{"compound": "C₄Mo₂NbTi", "space_group": "P1̄, No. 2", "system": "V_C[0] defect (next to 3 Mo, 2 Nb and 1 Ti), 32-atom supercell", "method": "r2SCAN+D3(BJ)-ATM", "density of states N(E) averaged over approximately EF ± 0.4 eV [states/eV per atom]": 0.304}
{"compound": "Mo₃S₆Te₂Zr", "space_group": "Imm2, No. 44", "method": "rVV10", "density of states N(E) averaged over approximately EF ± 0.4 eV [states/eV per atom]": 0.481}
{"compound": "AlIr₂Zn", "space_group": "P4/mmm, No. 123", "method": "HSE12", "density of states N(E) averaged over approximately EF ± 0.4 eV [states/eV per atom]": 0.176}
{"compound": "Se₃TaTeW", "space_group": "Imm2, No. 44", "system": "V_W[0] defect, supercell size: 24 atoms, reference: pure elements", "method": "HSE", "remark": "doubtful: it includes the strain energy of another functional's geometry", "formation energy E_f [eV]": 3.52}
{"compound": "SiTe (silicon monotelluride)", "space_group": "C2, No. 5", "system": "sheet, 1-layer", "method": "MS1", "valence band maximum below the vacuum level [eV]": 4.31}
{"compound": "As₂Au₃La", "space_group": "P1̄, No. 2", "method": "GGA-PBEsol", "density of states N(E) averaged over approximately EF ± 0.4 eV [states/eV per atom]": 0.215}
{"compound": "GaZr₂", "space_group": "P6₃/mmc, No. 194", "system": "(101̄0) facet, 16.7 Å thick film", "method": "HSE", "calculated Eg [eV]": 0.00, "observed": "bulk GaZr2 (C16, I4/mcm): band gap 0 eV (a metal, no gap)"}
{"compound": "GeNi₃", "space_group": "I4/mmm, No. 139", "system": "(100) facet, 9.0 Å thick film", "method": "SCAN+rVV10", "density of states N(E) averaged over approximately EF ± 0.2 eV [states/eV per atom]": 0.941}
{"compound": "Co₃Fe₅Pt₈", "space_group": "Pm, No. 6", "system": "V_Pt[0] defect (site 6 of 8), supercell size: 32 atoms, reference: pure elements", "method": "MACE-MPA-0 (machine-learned potential)", "formation energy E_f [eV]": 2.07}
{"compound": "2H-tungsten ditelluride", "system": "sheet, 4 layers thick", "method": "rev-vdW-DF2", "calculated lowest direct bandgap [eV]": 1.029}
{"compound": "ordered W₀.₇₅Mo₀.₂₅S₀.₇₅Te₁.₂₅", "space_group": "P1, No. 1", "system": "V_Te[0] defect (site 1 of 5), supercell size: 24 atoms, reference: pure elements", "method": "vdW-DF-cx", "remark": "doubtful: it includes the strain energy of another functional's geometry", "formation energy E_f [eV]": 2.61}
{"compound": "Al₂Ga₅Sb₇", "space_group": "P1, No. 1", "system": "Cd_Ga defect (site 1 of 3), substitution level 1/10", "method": "r²SCAN", "cell parameter a [Å]": 6.155, "lattice parameter b [Å]": 7.545, "c-axis length [Å]": 9.791, "average distance from the dopant site to its 4 nearest neighbors [Å]": 2.773, "relative change in mean atomic volume [%]": 1.085}
{"compound": "AlRuTaV", "space_group": "F4̄3m, No. 216", "method": "MS0", "max. atomic spin moment ms [μ_B]": 2.294}
{"compound": "Ag₃Au₃CaLa₂", "space_group": "P6̄2m, No. 189", "method": "PET-OMat-S (machine-learned potential)", "average volume per atom [Å^3/atom]": 24.5}
{"compound": "In₂MoO₈Sn", "space_group": "Cmmm, No. 65", "method": "WC", "calculated Eg [eV]": 0.47}
{"compound": "P₄Pd₂Sr", "space_group": "I4/mmm, No. 139", "system": "(100) facet, 10.3 Å thick film", "method": "r²SCAN", "density of states N(E) averaged over approximately EF ± 0.2 eV [states/eV per atom]": 0.146}
{"compound": "HgSe₃Te₃Zn₅", "space_group": "P3m1, No. 156", "system": "P_Se defect (site 2 of 3), substitution level 1/12", "method": "SOGGA", "substitution energy [eV]": 1.65}
{"compound": "B₄MnTa", "space_group": "P6/mmm, No. 191", "system": "V_B[0] defect, supercell size: 48 atoms, reference: pure elements", "method": "GGA-PBEsol", "remark": "doubtful", "formation energy E_f [eV]": 0.51}
{"compound": "AgCoCu₄", "space_group": "P4mm, No. 99", "method": "r²SCAN", "E_form [eV atom⁻¹]": 0.13}
{"compound": "AgPdSr₂", "space_group": "Fm3̄m, No. 225", "system": "(110) facet, 10.6 Å thick film", "method": "r²SCAN", "electron work function [eV]": 2.42}
{"compound": "PbCdBr2I2", "space_group": "C2/m", "system": "sheet, 1 layer", "method": "rVV10", "E_form [eV atom⁻¹]": -0.96}
{"compound": "AgBiP₂Se₆", "space_group": "R3̄, No. 148", "system": "sheet, 2 layers thick", "method": "r2SCAN+rVV10", "energy of cleavage [J/m2]": 0.28}
{"compound": "Pt₃Rb₂S₄", "space_group": "Fmmm, No. 69", "method": "HSE", "remark": "doubtful: it includes the strain energy of another functional's geometry", "E_form [eV atom⁻¹]": -0.90}
{"compound": "Au₄In₂SbSn", "space_group": "Pmm2, No. 25", "method": "GGA-PBEsol", "remark": "doubtful: the cell and its end members may not have kept one structure", "excess enthalpy over a mechanical mixture of Pmm2 Au₄In₃Sb and Pmm2 Au₄Sn₃Sb [meV/atom]": 2.821}
{"compound": "Al₃BaMn", "space_group": "Pm3̄m, No. 221", "system": "Ba_Al[0] defect, 40-atom supercell", "method": "r²SCAN", "remark": "doubtful", "density of states N(E) averaged over approximately EF ± 0.4 eV [states/eV per atom]": 0.325}
{"compound": "RhNiAl2", "space_group": "P4/mmm", "method": "r²SCAN", "cell parameter a [Å]": 4.054}
{"compound": "NbPdGa", "space_group": "I4mm", "system": "(110) surface, 12.3 Å film", "method": "TM", "electron work function [eV]": 4.30}
{"compound": "ordered ZnS₀.₄Te₀.₆", "space_group": "I4̄m2, No. 119", "system": "(100) facet, 6.2 Å thick film", "method": "HSE", "valence band maximum below the vacuum level [eV]": 5.63}
{"compound": "Rb2In2PoTe", "space_group": "P-1", "method": "GGA-PBEsol", "calculated Eg [eV]": 0.00}
{"compound": "ordered ZrSiTe₀.₅Se₀.₅", "space_group": "P4mm, No. 99", "system": "Ge_Si defect, substitution level 1/8", "method": "r2SCAN+rVV10", "density of states N(E) averaged over approximately EF ± 0.4 eV [states/eV per atom]": 0.156}
{"compound": "ordered Cu₂ZnSnSe₀.₅S₃.₅", "space_group": "P1, No. 1", "system": "closely spaced dopants", "method": "PBEsol+D3(BJ)", "remark": "doubtful: it includes the strain energy of another functional's geometry", "pair interaction energy (negative = attractive) [eV]": -0.004}
{"compound": "La₄Sc", "system": "(110) film, ~8 Å thick ({100} of the parent cubic lattice), outermost La replaced by Y", "method": "HSE", "electron work function [eV]": 2.77}